First-principles data

1. AlGaN2 [Pmc21], 1 + 1 superlattice: revPBE calculated electronic band gap 2.87 eV
2. orthorhombic Fe₄Co₂AgAu [Pmmm], superlattice with a 1 + 1 repeat: r²SCAN calculated electronic band gap 0.00 eV
3. monoclinic Ga₂AlInO₆ [Pm], superlattice with a 2 + 2 repeat: LAK calculated electronic band gap 2.80 eV
4. hexagonal Co₃Ir [P6₃/mmc]: r²SCAN calculated electronic band gap 0.00 eV
5. rhombohedral Y₆AlGaC₂ [R3̄m], superlattice with a 2 + 2 repeat: MS2 calculated electronic band gap 0.00 eV
6. GeSi2 [I41/amd]: GW (G0W0@PBE) calculated electronic band gap 0.96 eV
7. SnS2, sheet, two layers, turned 180°, S over Sn: LDA calculated electronic band gap 1.26 eV
8. CuPt-ordered GaAlAs₂: LAK calculated electronic band gap 1.50 eV
9. monoclinic TaNbW₂Ge₂Si₆ [Pc], superlattice with a 2 + 2 repeat: r²SCAN calculated electronic band gap 0.00 eV
10. cubic Mo₆SiGe [Pm3̄], superlattice with a 1 + 1 repeat: SCAN calculated electronic band gap 0.00 eV
11. LuTlPI, isolated sheet, parallel-stacked bilayer, Tl on top of Lu: HSE06 (remark: doubtful: the run may have ended in a false, metastable or unconverged electronic or spin state) calculated electronic band gap 2.17 eV
12. HgTe [P3221]: PBE calculated electronic band gap 0.58 eV [lab value: HgTe (phase not stated): band gap 0.0 eV (zero-gap material)]